Computed values

GeSSe (P21/c, No. 14), atomically thin sheet, 2 layers / r2SCAN+D3(BJ) / ionisation energy: 6.23 eV
Ga5P2As2Sb(100) (C2, No. 5), 13.4 Å film / PBEsol / ionisation energy: 4.79 eV
Ra2TeF2(100) (I4/mmm, No. 139), 8.9 Å film / HSEsol / ionisation energy: 2.75 eV
W2SeTe3 (P2/m, No. 10), atomically thin sheet, 1 layer / LDA (remark: doubtful) / ionisation energy: 5.20 eV
WMoS3Se (Pmc21, No. 26), atomically thin sheet, 2 layers / HISS+SOC (remark: doubtful) / ionisation energy: 6.28 eV
2H-YCuO2(11-20) (P63/mmc, No. 194), 3.5 Å film / HSE06 / ionisation energy: 5.79 eV
WSTe, neutral missing W atom (V_W) (12-fold site) in a sheet, 36-atom cell / PBEsol / ionisation energy: 4.80 eV
BaYb2NiO5, (100) film, about 7 Å thick / r²SCAN (remark: doubtful; 4f levels left out) / ionisation energy: 2.94 eV
InAl2As2Sb(100) (I-4m2, No. 119), 6.3 Å film / r²SCAN / ionisation energy: 5.11 eV
Ge3S2I2 (C2/m, No. 12), atomically thin sheet, 1 layer / LDA / ionisation energy: 5.46 eV
Ga4N2PAs(010) (Cm, No. 8), 7.1 Å film / HSE06 / ionisation energy: 5.54 eV
MgH2OCl2 (Pnma), (001) surface, 11.3 Å film / r²SCAN / ionisation energy: 5.72 eV